Compound	Symmetry	Theory	N(E_F) [per eV per atom]
Dy2B4C	Immm	DFT (r2SCAN)	0.22
In12Ga2Sn5	C2/m	DFT (r2SCAN)	0.47
Ba2SnSbSe5	Cmc21	r2SCAN+rVV10	0.17
Ti3Pt7	C2/m	DFT (r2SCAN)	0.42